Calculated properties

Formula  Symmetry  Method  Remark  Net moment [μB/atom]
NaCrTc₂O₆  Cm  HSE06  -  0.00
NaMn₄O₈  C2/m  r²SCAN  the magnetic order is undecided  0.38
alpha-Al2O3  R-3c  GGA-PBE  -  0.00
Au₂IBr  Cmme  r²SCAN+rVV10  -  0.00